Computed values

At the OFR2 level, the neutral Li interstitial in Ge2Si (space group P-3m1) (in the germanium-rich limit, using a cell of 24 atoms) (remark: doubtful: it includes the strain energy of another functional's geometry) shows a formation energy of 0.30 eV.

At the HSE06 hybrid DFT level, a neutral Ti-on-Zr antisite defect in ordered SrZr0.5Ti0.5O3 (space group C2/m) (40-atom supercell, elemental reference states) (remark: doubtful: it includes the strain energy of another functional's geometry) shows a formation energy of 0.93 eV.

According to TM, a neutral Au-site vacancy (next to 6 Au and 8 Mg) in Au3Mg4Ge (space group P4/mmm) (32-atom supercell, elemental reference states) (remark: doubtful: it includes the strain energy of another functional's geometry) has a formation energy of 1.19 eV.

At the r²SCAN+SOC level, a neutral Al-site vacancy in AlGa3Zn3 (space group R-3) (28-atom supercell, elemental reference states) (remark: doubtful: it includes the strain energy of another functional's geometry) shows a formation energy of 0.34 eV.

According to r²SCAN+D4, a neutral Sr-site vacancy in SrNaAs (space group F-43m) (24-atom supercell, elemental reference states) (remark: doubtful: it includes the strain energy of another functional's geometry) has a formation energy of 4.70 eV.

At the DFT (PBEsol) level, the neutral Ar interstitial in HfScSb (space group P4/nmm) (24-atom supercell, elemental reference states) shows a formation energy of 4.98 eV.

According to BEEF-vdW, a neutral Ga-on-In antisite defect (site 1 of 2) in GaIn2AsSb2 (space group P-4m2) (24-atom supercell, elemental reference states) (remark: doubtful: it includes the strain energy of another functional's geometry) has a formation energy of -0.31 eV.

According to r2SCAN meta-GGA, the neutral N interstitial in Ta3TiC2Sn2 (space group P3m1) (32-atom supercell, elemental reference states) has a formation energy of 1.28 eV.

According to DFT (PBEsol), a neutral Mg vacancy in MgIn2 (space group I4/mmm) (27-atom cell, Mg-rich) has a formation energy of 0.52 eV.

At the r2SCAN meta-GGA level, a neutral S-site vacancy (site 2 of 3) in ordered W0.75Mo0.25S0.75Se1.25 (space group P3m1) (36-atom supercell, elemental reference states) (remark: doubtful: it includes the strain energy of another functional's geometry) shows a formation energy of 3.57 eV.

According to BEEF-vdW, a neutral Al-on-Ti antisite defect in Al5Ti2 (space group P-1) (in the aluminum-rich limit, using a cell of 28 atoms) (remark: doubtful: it includes the strain energy of another functional's geometry) has a formation energy of -0.54 eV.

According to DFT-LDA, a neutral Ga-site vacancy (site 4 of 4) in AlGa2P3 (space group Pm) (24-atom supercell, elemental reference states) (remark: doubtful: it includes the strain energy of another functional's geometry) has a formation energy of 4.45 eV.

At the r²SCAN-L level, a neutral Ir-site vacancy (site 2 of 2) in Al16Ir7Ti6 (space group Fm-3m) (29-atom supercell, elemental reference states) shows a formation energy of 3.46 eV.

According to r2SCAN meta-GGA, neutral interstitial S in ordered Hg0.5Zn0.5S (space group Pm) (24-atom supercell, elemental reference states) has a formation energy of 1.73 eV.

According to PET-OMat-S (machine-learned potential), a neutral Ga-on-P antisite defect (site 1 of 6) in Al2Ga3InP6 (space group Pmm2) (24-atom supercell, elemental reference states) has a formation energy of 2.51 eV.

At the PET-OMat-S (machine-learned potential) level, a neutral In-site vacancy (4-fold site) in In7Ni3 (space group Im-3m) (in the nickel-rich limit, using a cell of 40 atoms) shows a formation energy of 1.32 eV.